Computed values

| Formula | Space group | Theory | Computed energy gap [eV] |
|---|---|---|---|
| CsAg3Hg2SnAs4Se12 | P-42c | r2SCAN+rVV10 | 1.26 |